the Xe–Pt pair (neutral atoms, isolated) (lowest electronic state found, relative to the separate atoms) was studied in scalar-relativistic PBE0 (remark: not checked against measurements; lacks spin-orbit coupling, which matters here), where its interaction potential at an internuclear distance of 2 Å equals 2.254 eV, its interaction potential at an internuclear distance of 2.2 Å equals 0.076 eV and its interaction potential at an internuclear distance of 2.4 Å equals -0.477 eV.

Within scalar-relativistic r2SCAN, an isolated pair of neutral Li and Ca atoms (lowest electronic state found, relative to the separate atoms) (remark: not checked against measurements) is found to have an interaction potential at an internuclear distance of 1.3 Å of 8.482 eV, an interaction potential at an internuclear distance of 1.4 Å of 6.202 eV, an interaction potential at an internuclear distance of 1.5 Å of 4.701 eV, an interaction potential at an internuclear distance of 1.6 Å of 3.692 eV, an interaction potential at an internuclear distance of 1.8 Å of 2.375 eV and an interaction potential at an internuclear distance of 2 Å of 1.468 eV.

the O–Cr pair (neutral atoms, isolated) (lowest electronic state found, relative to the separate atoms) was studied in scalar-relativistic Hartree-Fock (remark: not checked against measurements), where its interaction potential at an internuclear distance of 0.9 Å equals 39.37 eV, its interaction potential at an internuclear distance of 1 Å equals 23.38 eV, its interaction potential at an internuclear distance of 1.1 Å equals 13.71 eV, its interaction potential at an internuclear distance of 1.2 Å equals 7.544 eV, its interaction potential at an internuclear distance of 1.3 Å equals 3.643 eV and its interaction potential at an internuclear distance of 1.4 Å equals 1.406 eV.

the Si–Os pair (neutral atoms, isolated) (lowest electronic state found, relative to the separate atoms) was studied in scalar-relativistic Hartree-Fock (remark: not checked against measurements; lacks spin-orbit coupling, which matters here), where its interaction potential at an internuclear distance of 1.5 Å equals 11.91 eV, its interaction potential at an internuclear distance of 1.6 Å equals 6.922 eV, its interaction potential at an internuclear distance of 1.8 Å equals 1.379 eV and its interaction potential at an internuclear distance of 2 Å equals -0.773 eV.

Within scalar-relativistic CCSD(T), the Ar–Ti pair (neutral atoms, isolated) (lowest electronic state found, relative to the separate atoms) (remark: not checked against measurements) is found to have an interaction potential at an internuclear distance of 0.5 Å of 863.2 eV, an interaction potential at an internuclear distance of 0.7 Å of 324.1 eV, an interaction potential at an internuclear distance of 0.8 Å of 199.0 eV, an interaction potential at an internuclear distance of 0.9 Å of 124.7 eV, an interaction potential at an internuclear distance of 1 Å of 83.25 eV and an interaction potential at an internuclear distance of 1.1 Å of 58.68 eV.

Within scalar-relativistic ωB97M-V, the Na–Ar pair (neutral atoms, isolated) (lowest electronic state found, relative to the separate atoms) (remark: not checked against measurements) is found to have an interaction potential at an internuclear distance of 1.5 Å of 10.42 eV, an interaction potential at an internuclear distance of 1.6 Å of 7.156 eV, an interaction potential at an internuclear distance of 1.8 Å of 3.378 eV, an interaction potential at an internuclear distance of 2 Å of 1.635 eV, an interaction potential at an internuclear distance of 2.2 Å of 0.837 eV and an interaction potential at an internuclear distance of 2.4 Å of 0.466 eV.

the Sc–Ba pair (neutral atoms, isolated) (lowest electronic state found, relative to the separate atoms) was studied in scalar-relativistic MP2 (remark: not checked against measurements), where its interaction potential at an internuclear distance of 0.9 Å equals 273.9 eV, its interaction potential at an internuclear distance of 1 Å equals 185.8 eV, its interaction potential at an internuclear distance of 1.1 Å equals 124.4 eV, its interaction potential at an internuclear distance of 1.2 Å equals 85.15 eV, its interaction potential at an internuclear distance of 1.3 Å equals 59.04 eV and its interaction potential at an internuclear distance of 1.4 Å equals 41.43 eV.

the Al–Cu pair (neutral atoms, isolated) (lowest electronic state found, relative to the separate atoms) was studied in scalar-relativistic LDA (remark: not checked against measurements), where its interaction potential at an internuclear distance of 0.2 Å equals 7187.8 eV, its interaction potential at an internuclear distance of 0.25 Å equals 4564.6 eV, its interaction potential at an internuclear distance of 0.3 Å equals 2978.4 eV, its interaction potential at an internuclear distance of 0.35 Å equals 2013.4 eV, its interaction potential at an internuclear distance of 0.4 Å equals 1403.5 eV and its interaction potential at an internuclear distance of 0.45 Å equals 1004.1 eV.